{"compound": "Mo", "space_group": "Im-3m", "system": "cleavage through a sheet of In on Mo sites in the (100) plane, 2.52 In per nm² or 1 per 4 primitive cells of the plane, neutral cell, cut between atomic planes 1.58 Å apart", "method": "PBEsol on rescaled r²SCAN geometries", "remark": "the same calculation in r2SCAN missed its lab check; may be of another magnetic state", "change in relaxed work of separation per In atom (bulk-to-surface segregation energy, negative if embrittling) [eV]": -3.01, "relative change in relaxed work of separation with respect to the pure crystal [%]": -17.4}